DFT results

formula; symmetry; theory; result
Ca4Pd3Au; P4/mmm; r²SCAN; "colour parameter L* 85; CIE 1976 a* coordinate 3; color parameter b* 11; C*ab 11"
NbNi5Pt6; Cmmm; r²SCAN; "DOS at EF with SOC 0.85 per eV per atom; cohesive energy Ec including the spin-orbit interaction 5.30 eV atom⁻¹"